Calculated properties

## tetragonal Ba$_2$Cd$_2$Sb$_2$O (I4/mmm)
SevenNet-l3i5 (machine-learned potential) results
formation enthalpy: -0.9 eV atom⁻¹

## orthorhombic Cd$_2$Hg$_3$S$_4$Se (Imm2)
MACE-MPA-0 (machine-learned potential) results
formation enthalpy: -0.3 eV atom⁻¹

## hexagonal ordered W$_{0.5}$Mo$_{0.5}$Co$_3$ (P$\bar{6}$m2)
r2SCAN results
formation enthalpy: 0.1 eV atom⁻¹

## monoclinic LuAu$_4$ (C2/m)
MS0 results
remark: doubtful: it includes the strain energy of another functional's geometry
formation enthalpy: -0.7 eV atom⁻¹

## trigonal Al$_2$WO$_6$ (P$\bar{3}$1m)
WC results
formation enthalpy: -2.7 eV atom⁻¹

## K2NaTa3O9 (P-3m1)
MACE-MPA-0 (machine-learned potential) results
formation enthalpy: -2.8 eV atom⁻¹

## tetragonal PbVO$_3$ (P4/mmm)
OFR2 results
formation enthalpy: -2.0 eV atom⁻¹

## Pb2FeTaO6 (P4/mmm)
r2SCAN results
remark: not the ground state
formation enthalpy: -2.0 eV atom⁻¹

## monoclinic Ba$_2$Sr$_2$SiGeS$_8$ (Pm)
PBEsol results
formation enthalpy: -1.6 eV atom⁻¹

## Mg3YLu2Rh2Au (Amm2)
r2SCAN results
formation enthalpy: -0.7 eV atom⁻¹

## orthorhombic Fe$_7$Co$_2$Al$_3$ (Immm), Immm ordered phase, 67% dissimilar pairs
PBEsol results
formation enthalpy: -0.2 eV atom⁻¹

## Fe6PtPdAg2 (P4mm)
r2SCAN results
formation enthalpy: 0.1 eV atom⁻¹

## HgAsP (R3m)
LDA results
formation enthalpy: 0.1 eV atom⁻¹

## trigonal Pb$_2$Hg$_2$Se$_3$Te (P3m1)
r2SCAN results
remark: doubtful: it includes the strain energy of another functional's geometry
formation enthalpy: -0.4 eV atom⁻¹

## tetragonal V$_5$RhCd$_2$ (P$\bar{4}$m2)
PBEsol results
formation enthalpy: 0.2 eV atom⁻¹

## rhombohedral CdMgSeTe (R3m)
r2SCAN results
formation enthalpy: -1.0 eV atom⁻¹

## trigonal LiIn$_2$F$_6$ (P321)
LAK results
remark: doubtful: it includes the strain energy of another functional's geometry
formation enthalpy: -2.8 eV atom⁻¹

## ScPd3B (Pm-3m)
RPA@r2SCAN results
remark: doubtful: it includes the strain energy of another functional's geometry
formation enthalpy: -0.5 eV atom⁻¹

## monoclinic In$_3$GaP$_2$Sb$_2$ (Pm)
r2SCAN results
formation enthalpy: -0.2 eV atom⁻¹

## tetragonal CuGe$_4$Se$_3$Te$_2$ (I4mm)
PBEsol results
formation enthalpy: -0.1 eV atom⁻¹

## orthorhombic ScTiNb$_2$Si$_2$ (Ima2)
r2SCAN results
formation enthalpy: -0.6 eV atom⁻¹

## Cs2Rb2Ag2PAs (Pm)
LDA results
remark: doubtful: it includes the strain energy of another functional's geometry
formation enthalpy: -0.4 eV atom⁻¹

## Li2AgAuSb4 (P1)
PBEsol results
formation enthalpy: -0.2 eV atom⁻¹

## trigonal Hf$_2$ZrSiC$_4$ (P3m1), P3m1 ordered phase, 10% dissimilar pairs
SevenNet-0 (machine-learned potential) results
formation enthalpy: -0.2 eV atom⁻¹

## trigonal SrTlO$_6$I (P312)
LDA results
formation enthalpy: -1.3 eV atom⁻¹

## K4CdZnSn2 (C2/m)
LDA results
formation enthalpy: -0.2 eV atom⁻¹

## hexagonal Ba$_4$Pt$_2$AuZn (P$\bar{6}$m2)
optB88-vdW results
remark: doubtful: it includes the strain energy of another functional's geometry
formation enthalpy: -0.6 eV atom⁻¹

## Mo3IrPtAl3 (P3), P3 order with 58% unlike pairs
r2SCAN+rVV10 results
formation enthalpy: -0.3 eV atom⁻¹

## Na2PdBr6 (R-3)
r2SCAN+D3(BJ) results
formation enthalpy: -1.2 eV atom⁻¹

## V6CoSi7 (P4/mmm)
r2SCAN results
remark: doubtful: it includes the strain energy of another functional's geometry
formation enthalpy: -0.3 eV atom⁻¹

## triclinic SrLa$_2$Al$_2$Ge$_4$ (P$\bar{1}$), P$\bar{1}$ site ordering
PBEsol results
formation enthalpy: -0.6 eV atom⁻¹

## rhombohedral ordered In$_{0.125}$Sc$_{0.875}$N (R$\bar{3}$m)
SevenNet-0 (machine-learned potential) results
formation enthalpy: -1.7 eV atom⁻¹